Computed values

* ordered LiAlSe1.5Te0.5 [Pm, monoclinic]: rev-vdW-DF2 volume 22.7 Å³ per atom
* Cd2Ru3O8 [C2/m]: hybrid DFT (HSE06) (remark: doubtful) volume 12.0 Å³ per atom
* Mg5ZnS2Te4 [Cm, monoclinic]: PET-OMat-S (machine-learned potential) volume 29.5 Å³ per atom
* MgZrPt4Ga2 [Amm2, orthorhombic], +3% biaxial strain in the (001) plane: DFT (PBEsol) volume 16.6 Å³ per atom
* V4Fe7RhSi4 [P-43m, cubic]: DFT (r2SCAN) (remark: doubtful) volume 11.3 Å³ per atom
* Pt2B [P4/mmm, tetragonal]: DFT (PBEsol) volume 12.8 Å³ per atom
* CuNbMo14 [Cmmm, orthorhombic], at 8 GPa: DFT (r2SCAN) volume 15.2 Å³ per atom
* Ti6CoPt [I4/mmm, tetragonal], -2% biaxial strain in the (001) plane: hybrid DFT (HSE06) volume 15.4 Å³ per atom
* CsYCdCl6 [P312]: hybrid DFT (HSE06) volume 35.8 Å³ per atom
* Ag3NbSeTe3 [Ima2, orthorhombic]: hybrid DFT (HSE06) volume 33.2 Å³ per atom
* ZrCu3S4 [P-43m, cubic]: DFT (PBEsol) volume 20.5 Å³ per atom
* V6CrGe [R-3, rhombohedral]: PET-OMat-S (machine-learned potential) volume 13.3 Å³ per atom
* Nb2BiS6 [C2/m, monoclinic]: PET-MAD-S 1.6 (machine-learned potential) volume 23.9 Å³ per atom
* Sn2N3O10 [Cm, monoclinic]: DFT (PBEsol) volume 14.0 Å³ per atom
* Ba3GeO4 [P4/mmm, tetragonal]: MACE-MPA-0 (machine-learned potential) volume 20.0 Å³ per atom
* BeZn4Te5 [I-4, tetragonal]: DFT (PBEsol) volume 26.6 Å³ per atom